Crystal & Space group & Case & Method & Remark & Result \\
\hline
CsV3O8 & P21/m & electrons & r2SCAN + spin-orbit coupling & - & Seebeck coefficient at 900 K (doping 1e+18 per cm³) -736 μV/K; Seebeck coefficient at 900 K (doping 1e+19 per cm³) -537 μV/K; Seebeck coefficient at 900 K (doping 1e+20 per cm³) -339 μV/K; Seebeck coefficient at 900 K (doping 1e+21 per cm³) -141 μV/K \\
ordered Cd0.5Zn0.5Te & #8 & valence-band holes & HSE06 + spin-orbit coupling & - & Seebeck coefficient at 900 K (doping 1e+18 per cm³) 612 μV/K; Seebeck coefficient at 900 K (doping 1e+19 per cm³) 414 μV/K; Seebeck coefficient at 900 K (doping 1e+20 per cm³) 226 μV/K; Seebeck coefficient at 900 K (doping 1e+21 per cm³) 81 μV/K \\
TiSnS3 & Pnma & holes & r2SCAN + spin-orbit coupling & The undoped crystal's own electrons and holes change the coefficient by 10 μV/K or more up to 10¹⁹ per cm³ at 600 K and up to 10²⁰ at 900 K, and the second set's often at heavier doping and lower temperature too. Those values hang on the gap, and on giving electrons and holes the same relaxation time. r2SCAN usually makes a gap too narrow. HSE06 gives these bands a gap of 0.82 eV & Seebeck coefficient at 900 K (doping 1e+18 per cm³) 55 μV/K; Seebeck coefficient at 900 K (doping 1e+19 per cm³) 102 μV/K; Seebeck coefficient at 900 K (doping 1e+20 per cm³) 204 μV/K; Seebeck coefficient at 900 K (doping 1e+21 per cm³) 76 μV/K \\
GaSbO4 & #65 & electrons as charge carriers & HSE06 + spin-orbit coupling & - & Seebeck coefficient at 900 K (doping 1e+18 per cm³) -462 μV/K; Seebeck coefficient at 900 K (doping 1e+19 per cm³) -268 μV/K; Seebeck coefficient at 900 K (doping 1e+20 per cm³) -104 μV/K \\
Na2GeS3 & #14 & valence-band holes & r2SCAN + spin-orbit coupling & - & Seebeck coefficient at 900 K (doping 1e+18 per cm³) 718 μV/K; Seebeck coefficient at 900 K (doping 1e+19 per cm³) 520 μV/K; Seebeck coefficient at 900 K (doping 1e+20 per cm³) 325 μV/K; Seebeck coefficient at 900 K (doping 1e+21 per cm³) 148 μV/K \\
kilchoanite (Ca3Si2O7) & - & electrons as charge carriers & HSE06 + spin-orbit coupling & - & Seebeck coefficient at 900 K (doping 1e+18 per cm³) -546 μV/K; Seebeck coefficient at 900 K (doping 1e+19 per cm³) -350 μV/K; Seebeck coefficient at 900 K (doping 1e+20 per cm³) -164 μV/K \\
Li5Pt2H9 & I4/mcm & holes & HSE06 + spin-orbit coupling & - & Seebeck coefficient at 900 K (doping 1e+18 per cm³) 48 μV/K; Seebeck coefficient at 900 K (doping 1e+19 per cm³) 455 μV/K; Seebeck coefficient at 900 K (doping 1e+20 per cm³) 279 μV/K; Seebeck coefficient at 900 K (doping 1e+21 per cm³) 99 μV/K \\
cubic double perovskite Sr2AlTaO6 & - & electrons as charge carriers & HSE06 + spin-orbit coupling & - & Seebeck coefficient at 900 K (doping 1e+18 per cm³) -721 μV/K; Seebeck coefficient at 900 K (doping 1e+19 per cm³) -523 μV/K; Seebeck coefficient at 900 K (doping 1e+20 per cm³) -329 μV/K; Seebeck coefficient at 900 K (doping 1e+21 per cm³) -159 μV/K \\